DFT results

Task: estimate the GGA-PBEsol result for orthorhombic SnSi₂N₄ (space group Imma).
Answer: hole effective mass (harmonic mean over directions) 0.631 mₑ

Task: estimate the revTPSS result for 2H-SiC (space group P63mc) (+1.6% biaxial strain in the (10-10) plane, other dimensions held).
Answer: hole effective mass (harmonic mean over directions) 0.649 mₑ
As measured, unstrained SiC (alpha, wurtzite, P63mc) has a hole mass of 1 m_e (300 K).

Task: estimate the LAK result for trigonal ordered CdS₀.₂₅Se₀.₂₅Te₀.₅ (space group P3m1) (P3m1 order with 30% unlike pairs).
Answer: hole effective mass (harmonic mean over directions) 0.316 mₑ

Q: What does GLLB-SC give for InGaAl4P6 (space group C222)?
A: The hole effective mass (harmonic mean over directions) is 0.348 mₑ.

Q: What does GGA-PBEsol give for orthorhombic ZnBe₂Cl₆ (space group C222) (remark: doubtful)?
A: The hole effective mass (harmonic mean over directions) is 2.811 mₑ.

Q: What does GGA-PBE give for orthorhombic ordered Hf₀.₇₅Ti₀.₂₅O₂ (space group Immm) (+2.25% biaxial strain in the (001) plane)?
A: The hole effective mass (harmonic mean over directions) is 1.980 mₑ.

Q: What does GGA-PBE give for a two-dimensional crystal of ordered WS₁.₅Se₀.₅ (-1% biaxial strain in its plane)?
A: The hole effective mass (harmonic mean over directions) is 0.444 mₑ, the energy difference ΔE with respect to the unstrained lattice is 3.429 meV atom⁻¹ and the average in-plane stress (tensile positive) is -1.741 N/m.

Task: estimate the r²SCAN result for orthorhombic HfSc₂O₅ (space group Cmc2₁) (remark: doubtful).
Answer: hole effective mass (harmonic mean over directions) 1.248 mₑ

Q: What does GGA-PBEsol give for rhombohedral Cd₅LiO₃F₅ (space group R3m) (remark: doubtful)?
A: The hole effective mass (harmonic mean over directions) is 1.756 mₑ.

Q: What does GGA-PBEsol give for monoclinic Al₂B₃N₅ (space group C2) (-3% biaxial strain in the (001) plane)?
A: The hole effective mass (harmonic mean over directions) is 0.649 mₑ, the energy difference ΔE with respect to the unstrained lattice is 26.90 meV atom⁻¹ and the mean in-plane stress σ∥ (positive = tensile) is -19.26 GPa.

Task: estimate the PBE+U result for cubic rubidium nickel fluoride (remark: doubtful).
Answer: hole effective mass (harmonic mean over directions) 2.660 mₑ

Task: estimate the r²SCAN+rVV10 result for rhombohedral Sc₂GeHfO₆ (space group R3̄) (at 3 GPa).
Answer: hole effective mass (harmonic mean over directions) 1.186 mₑ

Q: What does GGA-PBE give for triclinic BiNa₂SbO₄ (space group P1)?
A: The hole effective mass (harmonic mean over directions) is 1.193 mₑ and the ΔE relative to the C2 ordered structure (100% unlike pairs) is 5.507 meV atom⁻¹.

Task: estimate the TPSS result for trigonal lanthanum oxyselenide (space group P3̄m1) (-2% uniaxial strain along [0001]).
Answer: hole effective mass (harmonic mean over directions) 1.047 mₑ

Q: What does PBE+D3(BJ) give for tetragonal magnesium metagermanate (space group P4mm) (remark: doubtful)?
A: The hole effective mass (harmonic mean over directions) is 1.181 mₑ.

Q: What does LAK give for orthorhombic ordered Sn₀.₅Si₀.₂₅Ge₀.₂₅O₂ (space group Imm2)?
A: The hole effective mass (harmonic mean over directions) is 1.441 mₑ.